First-principles data

interstitial H near the interface of fully strained Si0.5Ge0.5 on Si(001), 6.8 Å deep in the Si from interface 1, bonds to 2 Si at charge +1 vs. 1 Si at charge -1; TASK (remark: one site in one model; shallow levels aren't counted); stable charge with the Fermi level at the VBM of Si0.5Ge0.5: 1 e; stable charge with the Fermi level at the CBM of Si0.5Ge0.5: -1 e